Computed values

(-111)-oriented monoclinic HfO2 after surface hydroxylation (2.3 × 10¹⁴ terminal and 2.3 × 10¹⁴ bridging OH groups/cm²), surface Hf atom (bonded to 6 O, and to O of the adsorbate; 1.8 Å below the adsorbate-free surface's top heavy atom) beside the adsorbed product of the step (O)2Hf(NEtMe)2* + H2O → (O)2Hf(NEtMe)(OH)* + HNEtMe (earlier: Hf(NEtMe)4 binds at O-H and loses NEtMe as HNEtMe, then the grafted group loses NEtMe as HNEtMe to another O-H), adsorption density 0.76 nm⁻² by r2SCAN+rVV10 (remark: the product may have lower forms) → minimum bond distance r_min(Hf–O) 2.07 angstrom, d_max(Hf–O) 2.33 angstrom, surface–adsorbate Hf–O bond length 2.18 angstrom